Calculated properties

When RbWO3 in Pm-3m is calculated with r2SCAN, the E<sub>f</sub> is -2.22 eV atom⁻¹.
We ran PBE on NiCu in P6<sub>3</sub>/mmc and found that its average electron speed at the Fermi level is 3.411 10⁵ m/s.
We ran LDA on K<sub>2</sub>Se in Fm-3m (on the lattice of K2S) and found that its computed E<sub>g</sub> (direct) is 2.659 eV.
When Co<sub>3</sub>RhAl<sub>4</sub> in Im-3m (-1.5% biaxial strain in the (110) plane) is calculated with PBEsol, the near-Fermi-level density of states (DOS, window half-width ≈ 0.2 eV) is 0.396 states/eV per atom.
When GaScB<sub>2</sub>N<sub>4</sub> in P3m1 (on the lattice of GaAlB2N4) is calculated with rev-vdW-DF2, the near-Fermi-level density of states (DOS, window half-width ≈ 0.2 eV) is 0.466 states/eV per atom.
We ran PBEsol on perovskite KCoF<sub>3</sub> and found that its highest spin moment of any atom is 2.539 μ_B. As measured, it has an ordered moment of 3.3 μB (perovskite, for Co).
When KNa<sub>2</sub>VO<sub>3</sub> in Pnma is calculated with PBE+U, the V/N is 15.8 Å3/atom.
When CoSi<sub>2</sub> in P6/mmm is calculated with PBEsol, the near-Fermi-level density of states (DOS, window half-width ≈ 0.2 eV) is 0.967 states/eV per atom, the average electron speed at the Fermi level is 3.634 10⁵ m/s and the energy relative to the fluorite phase is 803.1 meV atom⁻¹.
We ran LDA on WNbCrN<sub>3</sub> in Imm2 and found that its near-Fermi-level density of states (DOS, window half-width ≈ 0.2 eV) is 0.463 states/eV per atom, its DOS spin polarization near E<sub>F</sub> is 27.44 % and its highest spin moment of any atom is 2.371 μ_B.
We ran rev-vdW-DF2 on SbAlO<sub>3</sub> in P4mm and found that its m<sub>e</sub>* is 0.33 m₀.
When SbScSeTe2 in R3m is calculated with LDA (remark: doubtful), the near-Fermi-level density of states (DOS, window half-width ≈ 0.2 eV) is 0.020 states/eV per atom.
When NiAl<sub>3</sub> in R-3m (+0.75% biaxial strain in the (0001) plane) is calculated with CHGNet 0.3.0 (machine-learned potential), the V/N is 14.5 Å3/atom.
When CoPd<sub>3</sub>Si<sub>4</sub> in Pm is calculated with optB88-vdW, the near-Fermi-level density of states (DOS, window half-width ≈ 0.2 eV) is 0.284 states/eV per atom.
When HfV3O8 in P-4m2 is calculated with PBEsol (remark: doubtful), the avg. NN distance at the V site (4 neighbors) is 1.891 Å.
We ran r2SCAN on Y<sub>4</sub>O<sub>3</sub>S<sub>3</sub> in P2/m (remark: doubtful) and found that its hole eff. mass (directional harmonic avg.) is 0.484 m₀.
When B20 NiSi in P213 (+3% uniaxial strain along [110]) is calculated with PBE (remark: doubtful), the maximum first-shell bond length around silicon is 2.480 Å.